We ran DFT-HSE06 on LiSrYS3 (C2/m, monoclinic) and found that its theoretical least direct gap is 2.78 eV and its theoretical band gap with spin-orbit coupling is 2.61 eV.
We ran DFT-HSE06 on Pm4SmN5 (I4, tetragonal) (remark: 4f levels left out) and found that its theoretical least direct gap is 0.81 eV.
When C18H22CuN4O8 (P-1, triclinic) is calculated with r2SCAN+rVV10, the theoretical least direct gap is 2.17 eV.
When Cm2SCl4 (C2/c, monoclinic) is calculated with DFT-HSE06, the theoretical least direct gap is 4.71 eV and the theoretical band gap with spin-orbit coupling is 4.40 eV.
We ran GW (G0W0 from r2SCAN) on AsOF (Cc, monoclinic) and found that its theoretical least direct gap is 7.15 eV, its quasiparticle weight at valence top is 0.80, its quasiparticle weight at conduction bottom is 0.83, its theoretical band gap with spin-orbit coupling is 7.05 eV and its theoretical least direct gap with spin-orbit coupling is 7.10 eV.
We ran DFT-HSE06 on PaPu6O12 (R-3, rhombohedral) and found that its theoretical least direct gap is 0.15 eV.
When PbCu(CO3)2 (P-1) is calculated with DFT-HSE06, the theoretical least direct gap is 3.50 eV and the theoretical band gap with spin-orbit coupling is 3.48 eV.
We ran DFT-HSE06 on Ti3TeS8 (R-3m, rhombohedral) and found that its theoretical least direct gap is 1.26 eV, its theoretical band gap with spin-orbit coupling is 0.97 eV and its theoretical least direct gap with spin-orbit coupling is 1.26 eV.
When manganese tetraphosphide (Cc, monoclinic) is calculated with DFT-HSE06, the theoretical least direct gap is 1.75 eV and the theoretical band gap with spin-orbit coupling is 1.72 eV. When MnP4 (monoclinic 8-layer (8L), C2/c) is measured, the band gap is 0.28 eV (single crystal, thermal gap, twice the resistivity activation energy, resistivity vs temperature).
When K2TcI4Br2 (C2/m, monoclinic) is calculated with DFT-HSE06, the theoretical least direct gap is 1.89 eV.
When K2SnSb2Se6 (P-3) is calculated with DFT-HSE06, the theoretical least direct gap is 1.66 eV, the theoretical band gap with spin-orbit coupling is 1.22 eV and the theoretical least direct gap with spin-orbit coupling is 1.64 eV.
We ran DFT-HSE06 on C20H14O2 (P-1) and found that its theoretical least direct gap is 3.60 eV and its theoretical band gap with spin-orbit coupling is 3.58 eV.
When SrCo2O4 (P21/m, monoclinic) is calculated with DFT-HSE06, the theoretical least direct gap is 2.71 eV and the theoretical band gap with spin-orbit coupling is 2.71 eV.
When triclinic FeVO4 (P-1) is calculated with DFT-HSE06, the theoretical least direct gap is 3.60 eV. When it is measured, the band gap is 2.1 eV (phase I).
We ran DFT-HSE06 on Li10Zn3Ge4O16 (P1, triclinic) and found that its theoretical least direct gap is 5.21 eV and its theoretical band gap with spin-orbit coupling is 5.21 eV.
We ran DFT-HSE06 on MoB2O6 (Ibam) and found that its theoretical least direct gap is 3.97 eV and its theoretical band gap with spin-orbit coupling is 3.96 eV.